[r2SCAN on HSE06 geometries] HfO2 [Pca21], N on O's site next to N on O's site, charge +3, spin 1/2, on the O site with 3 Hf at a mean 2.10 Å and the O site with 4 Hf at a mean 2.18 Å, about C1 symmetry, nucleus: O with 3 Hf at 2.02 to 2.10 Å, 2.87 Å from the atom with the most spin (remark: the electron may be partly the host's own; in a test radical the isotropic part was over 25% off the all-electron value): ¹⁷O A_iso = -7.63 MHz, anisotropic part b of the ¹⁷O hyperfine interaction (A∥ = a_iso + 2b) = -2.71 MHz
[r2SCAN on HSE06 geometries] zircon-type hafnium silicate, fluorine–vacancy defect pair (F_O–V_O), charge -2, spin 1/2, about Cs symmetry, nucleus: O with 1 Si at 1.62 Å and 2 Hf at 2.11 to 2.25 Å, 3.91 Å from the atom with the most spin, mean of 2 alike (remark: in a test radical the isotropic part was over 25% off the all-electron value): ¹⁷O A_iso = -12.0 MHz, anisotropic part b of the ¹⁷O hyperfine interaction (A∥ = a_iso + 2b) = -1.64 MHz
[r2SCAN on HSE06 geometries] sapphire (alumina), lanthanum–oxygen defect pair (La_Al–O_i), charge -1, spin 1/2, about C1 symmetry, nucleus: O with 4 Al at 1.82 to 2.02 Å, 3.9 Å from the atom with the most spin (remark: this charge is never the stable one; in a test radical the isotropic part was over 25% off the all-electron value): ¹⁷O A_iso = -17.8 MHz, anisotropic part b of the ¹⁷O hyperfine interaction (A∥ = a_iso + 2b) = -4.76 MHz
[r2SCAN on HSE06 geometries] rutile germanium dioxide [P42/mnm, tetragonal], vacancy–vacancy defect pair (V_O–V_O), charge +1, spin 1/2, about C2h symmetry, nucleus: O with 3 Ge at 1.86 to 1.97 Å, 1.97 Å from the atom with the most spin, mean of 4 alike (remark: in a test radical the isotropic part was over 25% off the all-electron value): ¹⁷O A_iso = -51.4 MHz, anisotropic part b of the ¹⁷O hyperfine interaction (A∥ = a_iso + 2b) = -7.26 MHz
[HSE06] MgO (magnesium oxide) [Fm-3m, cubic], gold at the magnesium position, charge 0, spin 1/2, about D4h symmetry, nucleus: O with 5 Mg at 2.04 to 2.15 Å and 1 Au at 2.19 Å, 2.19 Å from the atom with the most spin, mean of 4 alike: ¹⁷O A_iso = -57.6 MHz, anisotropic part b of the ¹⁷O hyperfine interaction (A∥ = a_iso + 2b) = -20.0 MHz, ¹⁷O nuclear quadrupole coupling e²Qq/h = -3.79 MHz, quadrupolar asymmetry parameter ηQ = 0.02, Voronoi atomic spin population ρ = 0.115 electrons, integrated s spin density inside the atomic PAW sphere = 0.007 electrons
[PBEsol on HSE06 geometries] wurtzite zinc oxide, silver–magnesium defect pair (Ag_Zn–Mg_Zn), charge +1, spin 1, about C1 symmetry, nucleus: O with 3 Zn at 2.02 to 2.03 Å and 1 Ag at 2.13 Å, 2.13 Å from the atom with the most spin, mean of 2 alike: ¹⁷O A_iso = -14.7 MHz, anisotropic part b of the ¹⁷O hyperfine interaction (A∥ = a_iso + 2b) = -17.8 MHz, ¹⁷O nuclear quadrupole coupling e²Qq/h = -3.56 MHz, Voronoi atomic spin population ρ = 0.258 electrons
[HSE06] monoclinic ZrO2 [P21/c], Al on Zr's site next to Ga on Zr's site, charge -1, spin 1/2, about C1 symmetry, nucleus: O with 1 Al at 1.94 Å and 1 Zr at 2.23 Å, with the most spin (remark: this charge is never the stable one): ¹⁷O A_iso = -47.0 MHz, anisotropic part b of the ¹⁷O hyperfine interaction (A∥ = a_iso + 2b) = -123 MHz, ¹⁷O nuclear quadrupole coupling e²Qq/h = -13.9 MHz, quadrupolar asymmetry parameter ηQ = 0.45, Voronoi atomic spin population ρ = 0.812 electrons, integrated s spin density inside the atomic PAW sphere = 0.012 electrons
[DD-PBE0 on HSE06 geometries] anatase (titanium dioxide), bismuth at the titanium position, charge 0, spin 1/2, about D2d symmetry, nucleus: O with 3 Ti at 1.93 to 1.95 Å, 4.83 Å from the atom with the most spin, mean of 4 alike (remark: this charge is never the stable one): ¹⁷O A_iso = -1.08 MHz, anisotropic part b of the ¹⁷O hyperfine interaction (A∥ = a_iso + 2b) = -1.22 MHz, ¹⁷O nuclear quadrupole coupling e²Qq/h = -1.43 MHz, Voronoi atomic spin population ρ = 0.007 electrons
[r2SCAN on HSE06 geometries] α-quartz silica [P3221, trigonal], carbon–potassium defect pair (C_O–K_i), charge 0, spin 1/2, about C1 symmetry, nucleus: O with 2 Si at 1.61 Å, 2.74 Å from the atom with the most spin (remark: in a test radical the isotropic part was over 25% off the all-electron value): ¹⁷O A_iso = -6.23 MHz, anisotropic part b of the ¹⁷O hyperfine interaction (A∥ = a_iso + 2b) = -1.78 MHz
[HSE06] HfZrO4 [Pc], Sc on Hf's site next to a vacancy of O, polar orthorhombic phase, Hf and Zr in alternate (001) planes, charge 0, spin 1/2, on the O site with 2 Hf and 1 Zr at a mean 2.11 Å, about C1 symmetry, nucleus: O with 1 Hf at 2.03 Å, 1 Zr at 2.13 Å and 1 Sc at 2.14 Å, 3.15 Å from the atom with the most spin: ¹⁷O A_iso = -12.2 MHz, anisotropic part b of the ¹⁷O hyperfine interaction (A∥ = a_iso + 2b) = -2.81 MHz, ¹⁷O nuclear quadrupole coupling e²Qq/h = 0.88 MHz, quadrupolar asymmetry parameter ηQ = 0.86, Voronoi atomic spin population ρ = 0.041 electrons, integrated s spin density inside the atomic PAW sphere = 0.001 electrons
[DD-PBE0 on HSE06 geometries] beta-Ga2O3 [C2/m], Li on Ga's site next to Ti on Ga's site, charge 0, spin 1/2, on the Ga site with 4 O at a mean 1.84 Å and the Ga site with 6 O at a mean 2.00 Å, about C1 symmetry, nucleus: O with 3 Ga at 1.85 to 2.00 Å, 2.51 Å from the atom with the most spin: ¹⁷O A_iso = -32.1 MHz, anisotropic part b of the ¹⁷O hyperfine interaction (A∥ = a_iso + 2b) = -21.1 MHz, ¹⁷O nuclear quadrupole coupling e²Qq/h = 3.63 MHz, Voronoi atomic spin population ρ = 0.118 electrons
[DD-PBE0 on HSE06 geometries] cubic yttrium oxide, hydrogen–hydrogen defect pair (H_i–H_i), charge -1, spin 1/2, about C3 symmetry, nucleus: O with 4 Y at 2.25 to 2.31 Å and 1 H at 2.53 Å, 2.53 Å from the atom with the most spin, mean of 3 alike (remark: this charge is never the stable one): ¹⁷O A_iso = -12.4 MHz, anisotropic part b of the ¹⁷O hyperfine interaction (A∥ = a_iso + 2b) = -7.59 MHz, ¹⁷O nuclear quadrupole coupling e²Qq/h = -0.92 MHz, Voronoi atomic spin population ρ = 0.042 electrons
[HSE06] rutile SnO2 [P42/mnm], Ga on Sn's site next to Nb on Sn's site, charge +1, spin 1/2, about Cs symmetry, nucleus: O with 1 Ga at 2.17 Å and 2 Sn at 2.19 to 2.21 Å, with the most spin: ¹⁷O A_iso = -52.9 MHz, anisotropic part b of the ¹⁷O hyperfine interaction (A∥ = a_iso + 2b) = -132 MHz, ¹⁷O nuclear quadrupole coupling e²Qq/h = -13.3 MHz, quadrupolar asymmetry parameter ηQ = 0.17, Voronoi atomic spin population ρ = 0.904 electrons, integrated s spin density inside the atomic PAW sphere = 0.013 electrons
[DD-PBE0 on HSE06 geometries] ZrSiO4 [I41/amd], F on O's site next to F on O's site, charge +1, spin 1/2, about C2 symmetry, nucleus: O with 1 Si at 1.63 Å and 2 Zr at 2.13 to 2.26 Å, 4.35 Å from the atom with the most spin, mean of 2 alike (remark: this charge is never the stable one): ¹⁷O A_iso = -1.28 MHz, anisotropic part b of the ¹⁷O hyperfine interaction (A∥ = a_iso + 2b) = -0.17 MHz, ¹⁷O nuclear quadrupole coupling e²Qq/h = -2.75 MHz, Voronoi atomic spin population ρ = 0.001 electrons